Calculated properties

SrMoNiP<sub>2</sub>(100) in No. 119, 3.9 Å thick by HISS => magnetic moment 0.4 μB per atom
CoAs2O6 in P-31m, (11-20) surface, 9.6 Å film by HISS (remark: not the ground state) => magnetic moment 0.3 μB per atom
KMnCl3 in P4/mbm by r2SCAN (remark: not the ground state) => magnetic moment 1.0 μB per atom
Mg2FeGa3 in P63/mmc, (10-10) surface, 4.5 Å film by PBEsol+SOC => magnetic moment 0.3 μB per atom